Computed values

[B3LYP-D4/C-PCM] intermediate in the aqueous cleavage of the Ge-Si bond of GeH2-Si on an edge of a ten-atom cage cut from silicon and capped with H, as on a (100) face, with Si elsewhere (a cluster model of SiGe) by F⁻, 3 further explicit waters, etchant at 1 mol/L, direct path with no adduct; at this point: with the bond broken and a new group on the center: length of the Ge–Si bond to the leaving group = 4.419 Å
[B3LYP-D4/C-PCM] intermediate in the aqueous oxidation of the Ge-Si bond of GeH2F-SiH3 (a cluster model of SiGe) by peracetic acid, 3 further explicit waters, etchant at 1 mol/L, multistep oxidation; at this point: with the bond whole: length of the Ge–Si bond to the leaving group = 2.405 Å
[B3LYP-D4/C-PCM] TS1 (aqueous Ge–Si cleavage by NH2O⁻, Ge(OH)3-SiH3 cluster model of SiGe), 3 further explicit waters, etchant at 1 mol/L, associative path; at this point: Ge-O forms: length of the Ge–Si bond to the leaving group = 2.372 Å, abs(ν_imag) = 40 cm⁻¹, bond-forming Ge–O distance = 2.538 Å, attack angle relative to the bond to the leaving group = 72 degrees
[B3LYP-D4/C-PCM] intermediate along the hydrolytic pathway breaking the Ge-Si bond of Ge(SiH3)3-SiH3 (cluster model for SiGe) by water, aided by NH3, in aqueous medium, 3 further explicit waters, etchant at 1 mol/L, direct path with no adduct; at this point: with the bond broken and a new group on the center: length of the Ge–Si bond to the leaving group = 4.174 Å, new Ge–O bond length = 1.853 Å, ∠(new bond, bond to LG) = 48 degrees
[B3LYP-D4/C-PCM] the third transition state in the aqueous cleavage of the Ge-Si bond of GeH2(OH)-SiH3 (a cluster model of SiGe) by NH2O⁻, 3 further explicit waters, etchant at 1 mol/L, associative path; at this point: H transfer: length of the Ge–Si bond to the leaving group = 4.157 Å, abs(ν_imag) = 1131 cm⁻¹
[B3LYP-D4/C-PCM] second transition state for Ge–Si bond cleavage in Ge(OH)F2-SiH3 (SiGe cluster model) by HF in aqueous solution, 3 further explicit waters, etchant at 1 mol/L, associative path; at this point: Ge-Si breaks and H transfer: length of the Ge–Si bond to the leaving group = 2.637 Å, abs(ν_imag) = 1212 cm⁻¹